Simulation summary

Q: What does DFT (r2SCAN) give for [001](110) slip in CuPd [Pm3̄m] (remark: not checked against measurements; the true top may lie between two points)?
A: The unstable SFE with both in-plane and out-of-plane relaxation is 438 mJ/m² and the normalized displacement at the GSFE curve maximum, with sideways relaxation also allowed is 0.26.

Task: estimate the rev-vdW-DF2//r2SCAN+rVV10 result for the reaction MoCl5 → MoCl4* + Cl* at a full inhibitor layer of acetic acid (bound by AcOH + OH* → C2H3O2* + H2O; 4.5 per nm²) on m-ZrO₂(1̄11) hydroxylated with 4.5 bridging OH nm⁻² (1.33 nm² supercell) (remark: not checked against measurements; a surface atom is drawn up, over an unknown barrier; other bonds change too).
Answer: energy change of reaction from isolated reactants to adsorbed products -1.17 eV

Task: estimate the LAK on r2SCAN geometries result for an In atom (neighbours O at 2.07, 2.10, 2.12, 2.25 and 2.29 Å; nearest metal Ga at 2.92 Å; 3.22 Å from the defect) at interstitial H (charge 0; as H on metal; nearest metals In at 2.3 Å, Ga at 3.1 Å, In at 3.1 Å, Zn at 3.2 Å and In at 3.2 Å) in amorphous InGaZnO₄ with a low mass density of 5.24 g cm⁻³ (remark: a learned potential made the glass; this form is never the stable one in HSE06).
Answer: spin-up minus spin-down s-electron count in the atomic PAW sphere -0.001 electrons, on-site p spin magnetisation within the PAW radius -0.001 electrons and net spin of d character in the atom's projector augmented-wave sphere 0.000 electrons

Task: estimate the HSE06+rVV10 on r2SCAN+rVV10 geometries result for W adatom on freestanding h-BN monolayer with a B vacancy, biaxially stretched by 4% (remark: not checked against measurements; assumes that the spin changes freely; leaving the opening costs more).
Answer: through-sheet diffusion barrier from where the atom lands 0.67 eV

Task: estimate the r2SCAN+rVV10 result for a rearranged form of bare monoclinic HfO2(001), after replacing 5.7 O per nm² by 2 Cl each (1.05 nm² cell) (remark: a rebuilt layer, which a real surface needn't reach; from a provisional projection).
Answer: average Hf-O back-bond ICOHP before surface modification (bonds that stay intact, surface Hf that receives 2 added Cl) -4.77 eV and mean ICOHP of the intact Hf–O back bonds after modification, for surface Hf bonded to 2 added Cl -5.30 eV

Q: What does DD-r2SCAN give for Zn at the Si position in quartz (silica) [P3₂21] (spin-polarized, total moment 0 μB at charge state 0 and 1 μB at charge state -1)?
A: The ΔQ (0/-1) is 11.83 amu^½ Å and the maximum ionic displacement between the 0 and -1 charge states is 1.16 angstrom.

Q: What does hybrid DFT (HSE06) give for SrAg₂Si₂ [I4/mmm] (remark: not checked against measurements)?
A: The S_F, summed over both spins is 19.7 Å⁻², the mean Fermi velocity v_F is 9.96 ×10⁵ m/s and the electronic density of states at the Fermi energy, N(E_F) is 0.250 states/(eV atom).

Task: estimate the r2SCAN+rVV10 result for titanium-doped ZrO₂ in the polar Pca2_1 phase, Ti on 6.25% of cation sites ((111) thin film, in-plane biaxial strain -3%, one Zr₃₀Ti₂O₆₄ quasirandom supercell, homogeneous ferroelectric switching along the polar/spacer layer-exchange path).
Answer: mean anion shift relative to the cation sublattice 0.629 angstrom and effective charge per anion over the polarisation reversal path -1.98 e

Task: estimate the r2SCAN+rVV10 result for the reaction 1/2 F2(g) → F(surface) on initially bare InP(110), after adsorbing 12.2 F per nm² (1.47 nm² cell) (remark: this method missed its lab check on metals; a rebuilt layer, which a real surface needn't reach).
Answer: average reaction energy from zero to this coverage -3.54 eV and ΔE_r averaged over the coverage interval starting at 10.9 nm⁻² and ending at this coverage -3.45 eV

Q: What does B2GP-PLYP-D3(BJ)//ωB97X-D3(BJ) give for the reaction RuOI(g) + e⁻ → RuI⁻(g) + O(g) (remark: not checked against measurements; a ground state's spin is unsure)?
A: The thermochemical threshold at 0 K is 3.36 eV.

Q: What does PBE0-D3(BJ) on r2SCAN+rVV10 geometries give for one HF molecule in Si₃₆O₇₅H₆ model of amorphous SiO₂ with a 1:6 OH-to-Si ratio (at one cell's limiting aperture, a ring window of 9 Si and 9 O atoms, centered 2.63 Å from the closest atom of the undeformed glass, nearest contact H–O 1.72 Å) (remark: not checked against measurements; the glass is a bond-switching model; a lower path may be missing)?
A: The permeation barrier (highest point on the lowest-barrier path through the glass, relative to the free gas) is -0.22 eV and the energy barrier for diffusion along the easiest path through the glass (highest point minus lowest-energy site) is 0.38 eV.

Task: estimate the DFT (r2SCAN) result for the asymmetric 35.4° grain boundary (1 -4 1)/(-11 -4 5) (Σ27) in bcc Ta.
Answer: excess volume per area, ΔV/A 0.19 angstrom and minimum Ta–Ta separation 2.61 angstrom